[r²SCAN] bare Ge(111), with adatoms and rest atoms (2×2), recoil ejection of Ge from the surface, kick along the outward normal to the outermost Ge, 4 Ge-Ge bonds to the surface, 1.66 nm² cell at 0 K: average Ge-Ge bond length to the surface before the kick = 2.63 Å